Computed values

Q: What does HSE12s give for Pd5Ag (space group P4/mmm, no. 123)?
A: The calculated bandgap is 0.0 eV.

Task: estimate the HSE03 result for SrLi2Te2 (space group I4/mmm, no. 139).
Answer: calculated Eg (direct) 2.364 eV